Cu Σ17(530) GB with S substituting for Cu at the small-volume site by r2SCAN meta-GGA -> segregation energy per defect -1.10 eV, specific grain-boundary energy 0.469 J/m^2, GB expansion eGB 0.641 Å, specific GB resistivity γ 0.4982 fΩ m²
Mo Σ11(113) grain boundary with S at interstitial site 1 by PET-MAD (a learned potential) -> segregation energy per defect -2.49 eV, specific grain-boundary energy 0.559 J/m^2, GB expansion eGB 0.546 Å
H3Si-OH bond activation by insertion of CF2 by OrbMol (a learned potential, on PBE0 structures) -> E_bind of the complex 6.04 kJ/mol, energy of the insertion transition state relative to the free reactants 52.27 kJ/mol, energy of reaction -126.03 kJ/mol
oxygen on W(110), after 300 L of O2 at 600 K by kinetic Monte Carlo on PET-MAD (a learned potential) -> θO 0.77 ML
Σ11(113) copper grain boundary with carbon occupying interstice 2 and oxygen replacing the host atom at the spacious site by PET-MAD (a learned potential) -> segregation energy per defect -1.02 eV, specific grain-boundary energy -2.75 J/m^2, GB expansion eGB 3.50 Å
O/Re(0001) (14 L O2 at 400 K) by the mean of r2SCAN and BEEF-vdW (remark: a saddle wasn't confirmed) -> chemisorption energy of the last oxygen atoms added -3.14 eV, average E_ads of O -3.44 eV
Ge atom moving along O-Si⁴⁺-O around site no. 19 (Si-O-Si bridges of 139° and 147°) at the interface between Si(110) and SiO2 in structural model A under a strain of -0.1% by PET-MAD (a learned potential) -> form. energy w.r.t. the atom in c-Si 4.69 eV, Em 0 eV
Se-doped a-Ti0.50(Si,Ge)0.50/Si0.5Ge0.5 contact (wide-cell sample 7, dopant on Ge site 7 in plane 3, with 2 Ge and 2 Si neighbors) by PET-MAD (a learned potential, unrelaxed) -> E_seg (bulk → site) -0.407 eV
Rh Σ11(113) grain boundary with F at interstitial site 1 by PET-MAD (a learned potential) -> segregation energy per defect -1.43 eV, specific grain-boundary energy -1.48 J/m^2, GB expansion eGB 0.974 Å
Si0.5Ge0.5/amorphous Ti0.62(Si,Ge)0.38 interface (sample 3) with As in place of Si at site 1 of layer 2 (neighboring atoms: 1 Ge and 3 Si) by r2SCAN (VASP, relaxed) -> E_seg (bulk → site) -0.883 eV, ΔSBH for electrons -0.196 eV, change in volume relative to the undoped structure 2.25 Å³
-4%-strained scandium (0001) surface with adsorbed O atoms by BEEF-vdW (Quantum ESPRESSO, free layers: 2, layers: 4) -> ΔE_ads(O, θ = 1/4 ML) -6.09 eV, work function change at 1/4 ML 0.14 eV, ν⊥(O) at 1/4 ML 344 1/cm
Ba migration in the +2 charge state along O-Si⁴⁺-O in a-SiO2 (model A, around site 5, Si-O-Si angles 119° and 156°) by HSE06 (VASP, on a learned potential's structure) -> formation energy referenced to the atom in crystalline Si and the host in the same charge state -10.8 eV, reaction energy ΔE for the diffusion step -5.85 eV
Σ13(320) iridium grain boundary with chlorine replacing the host atom at the large-volume site by PET-MAD (a learned potential) -> segregation energy per defect -2.52 eV, GB expansion eGB 1.18 Å
O/Ru(0001) (100 L O2 at 300 K) by kinetic Monte Carlo on PET-MAD (a learned potential) -> θO 0.91 ML
O* on the Ni monolayer of Ni/Cu/Zn(0001) with -4% applied strain by PET-MAD (a learned potential) -> ΔE_ads(O, θ = 1/4 ML) -3.68 eV, energy of adsorption of additional oxygen from 1/4 up to 1/2 monolayer coverage -2.56 eV, differential O adsorption energy from 1/2 to 1 ML -0.801 eV, ν⊥(O) at 1/4 ML 551 1/cm
S replacing Ge in layer 1 at an amorphous Ti0.33(Si,Ge)0.67 contact to Si0.5Ge0.5 (sample 2, site 3, nearest neighbours: 1 Ti, 2 Ge, 1 Si) by PET-MAD (a learned potential, unrelaxed) -> E_seg (bulk → site) -1.08 eV
Sn for Si in plane 4 (site 1, with 4 Si as neighbours) at a contact of amorphous Pt0.50Si0.50 on Si, sample 3 by HSE06 + SOC -> E_seg (bulk → site) 0.0833 eV, ΔSBH for electrons 0.00213 eV
+3.6%-strained silver (111) surface with adsorbed O atoms by PET-MAD (a learned potential) -> ΔE_ads(O, θ = 1/4 ML) -1.63 eV, energy of adsorption of additional oxygen from 1/4 up to 1/2 monolayer coverage -0.469 eV, differential O adsorption energy from 1/2 to 1 ML 0.889 eV, ν⊥(O) at 1/4 ML 319 1/cm
O hopping along CH2(for O)-Ge(for Si⁴⁺)-O in amorphous SiO2, model B (around 1: Si-O-Si 117° and 130°) at -2.1% strain by PET-MAD (a learned potential) -> reaction energy ΔE for the diffusion step 3.13 eV, Em 4.36 eV
Σ3 (110) twist grain boundary in Cu with C at interstitial site 1 by r2SCAN (VASP, on a learned potential's structure, coarse mesh) -> segregation energy per defect -0.761 eV, specific grain-boundary energy 0.442 J/m^2
Σ9(114) boundary in iridium with its spacious atomic site left vacant by PET-MAD (a learned potential) -> segregation energy per defect -1.02 eV, specific grain-boundary energy 1.79 J/m^2, GB expansion eGB 0.394 Å
beryllium migration via Si³⁺–Si³⁺–O in Si(001)/SiO2 interface model B (entry 1, d(Si–Si) = 2.26 Å, ∠Si–O–Si = 123°) by PET-MAD (a learned potential) -> reaction energy ΔE for the diffusion step 0.494 eV, Em 0.494 eV
B-segregated Σ5(310) boundary in Mo (interstitial position 1) by PET-MAD (a learned potential) -> segregation energy per defect -3.29 eV, specific grain-boundary energy -1.71 J/m^2, GB expansion eGB 0.437 Å
Se for Si in the film (site 1, with 2 Ti and 4 Si as neighbours) at a contact of amorphous Ti0.50Si0.50 on Si, wide sample 2 by r2SCAN meta-GGA -> change in volume relative to the undoped structure -1.08 Å³, residual ΔE after dopant removal -0.00015 eV, abs(ΔV) remaining after removal of the dopant 0.14 Å³
the reaction of two HF with F2(HO)Si-OH by OrbMol (a learned potential, on PBE0 structures) -> energy barrier -0.032 eV, net energy change on reaction -0.336 eV
In substituting for Si in atomic layer 2 (site 4, coordinated by 1 Ni, 2 Ge and 2 Si) in sample 4 of an amorphous Ni0.50(Si,Ge)0.50 contact on Si0.5Ge0.5 by r2SCAN (VASP, relaxed, spin orbit: False) -> E_seg (bulk → site) -0.814 eV, ΔSBH for electrons 0.064 eV, change in volume relative to the undoped structure 8.89 Å³
chemisorbed O on 1 ML Pt/Ir(111) after dosing 3 L of O2 at 400 K by kinetic Monte Carlo on PET-MAD (a learned potential) -> θO 0.44 ML
(11-23) ruthenium grain boundary containing an interstitial sulfur impurity in cavity 2 by LDA (CP2K, on a learned potential's structure) -> specific GB resistivity γ 0.7387 fΩ m²
O-covered Ti(0001) by r2SCAN (our DFT code, four layers) -> ΔE_ads(O, θ = 1/4 ML) -6.39 eV, energy of adsorption of additional oxygen from 1/4 up to 1/2 monolayer coverage -6.09 eV, differential O adsorption energy from 1/2 to 1 ML -5.25 eV, work function change at 1/4 ML -0.28 eV, ν⊥(O) at 1/4 ML 473 1/cm
O adsorbed on monolayer Pb on Ag(111) by PET-MAD (a learned potential) -> ΔE_ads(O, θ = 1/4 ML) -5.13 eV, energy of adsorption of additional oxygen from 1/4 up to 1/2 monolayer coverage -1.81 eV, differential O adsorption energy from 1/2 to 1 ML 0.796 eV, ν⊥(O) at 1/4 ML 279 1/cm
oxygen on a monolayer of Rh on Os(0001) at +1.6% strain by the mean of r2SCAN and BEEF-vdW -> ΔE_ads(O, θ = 1/4 ML) -1.86 eV, energy of adsorption of additional oxygen from 1/4 up to 1/2 monolayer coverage -1.38 eV, differential O adsorption energy from 1/2 to 1 ML -1.02 eV, work function change at 1/4 ML 0.92 eV, ν⊥(O) at 1/4 ML 498 1/cm, swap energy of the two topmost layers of the oxygen-covered surface 0.13 eV per atom
(10-12) grain boundary in ruthenium doped substitutionally with carbon at the site of small local atomic volume by PET-MAD (a learned potential) -> segregation energy per defect -0.431 eV, specific grain-boundary energy 0.336 J/m^2, GB expansion eGB 0.422 Å